Simulation summary

Formula; Space group; Case; Theory; Result
Ti3MoN5; Pmma; -; DFT (r2SCAN); "density 5.57 g/cm³; cohesive energy 6.29 eV/atom; states at Fermi level 0.23 per eV per atom"
MgFeVO4; Imma; -; r²SCAN+U; formation energy -2.41 eV per atom
K3As (potassium arsenide); P6_3/mmc; (21-30) surface plane; r²SCAN+rVV10; surface energy 0.35 J/m²
inverse spinel nickel cobaltite; Imma; -; r²SCAN+U; volume 9.7 Å³ per atom
TeSe5; C2; -; r²SCAN+rVV10; computed band gap 0.91 eV
orthorhombic Cu3SnS4; -; -; r²SCAN+rVV10; net magnetic moment 0.00 μB per atom
MnCo; Imma; -; DFT-LDA; twist of the spin spiral, by the generalised Bloch theorem 248 ° per nm
Ni2FeRuO6; R3; -; r²SCAN+U; density 6.06 g/cm³
K3DyF6; P-31m; -; DFT (r2SCAN); volume 24.9 Å³ per atom
CuSi2O5; C2/m; -; r²SCAN+U+rVV10; formation energy -2.46 eV per atom
LaTi3O6; P2_12_12_1; -; r²SCAN+U; "largest atomic moment 0.66 μB; magnetisation 0.00 T; lead of parallel spins over the best other order -30 meV per magnetic atom"
TiSn3Sb5; C2/m; -; r²SCAN+rVV10; "density 6.90 g/cm³; energy above competing phases 57 meV/atom; cohesive energy 3.36 eV/atom; states at Fermi level 0.46 per eV per atom"
Co2Al2S5; P2/c; -; r²SCAN+rVV10; net magnetic moment 0.00 μB per atom
AuGaSiO5; C2/m; -; DFT (r2SCAN); computed least direct gap 2.28 eV
V9InSn2; P-3c1; -; DFT (PBEsol); volume 14.7 Å³ per atom
Al6N4Te3; Cm; NSP calculation; r²SCAN+rVV10; volume 18.8 Å³ per atom